First-principles data

## tetragonal TiHfCa2O6 (I4/m, tetragonal)
HSE06 results
cell parameter a: 5.488 Å
lattice parameter c: 7.953 Å
mass density: 5.581 g cm⁻³
nearest-neighbor distance averaged over all atoms: 2.058 Å
shortest center-to-vertex distance in the Ti coordination polyhedron: 1.939 Å
first-shell Ti bond distance (max.): 1.953 Å

## CuAlSe2 (P42/m)
r2SCAN results
calculated energy band gap: 2.74 eV
lab value: CuAlSe2 (chalcopyrite, I-42d): band gap 2.71 eV

## α-TeVO4 (P21/c), +1% biaxial strain in the (100) plane
HSEsol results
largest single-site spin moment (m_max): 1.028 Bohr magnetons

## SrAuO2 (Cmmm)
r2SCAN results
electronic density of states near the Fermi level (within about 0.2 eV): 0.058 states/eV per atom
G_H: 37.78 GPa
Young's modulus (Voigt–Reuss–Hill average): 100.7 GPa
VRH Poisson's ratio: 0.333
longitudinal sound velocity v_l (polycrystalline): 4.235 km/s
isotropic aggregate V_S: 2.119 km/s

## tetragonal PdPt4FeSb (P4/mmm, tetragonal)
PBEsol results
total magnetic moment per atom: 0.00 Bohr magnetons per atom

## PdPtSi2 (P4mm), +0.5% uniaxial strain along [100]
PBEsol results
electronic density of states near the Fermi level (within about 0.2 eV): 0.188 states/eV per atom
mean carrier speed at the Fermi energy: 7.377 10⁵ m/s
strain energy per atom: 0.122 meV/atom
uniaxial stress (tension positive): 0.524 GPa

## cubic InTi7N2 (Fm-3m, cubic)
r2SCAN results
bulk modulus K: 168 GPa

## TiVS2 (P-3m1)
PBEsol results
mean atomic volume: 13.5 Å3/atom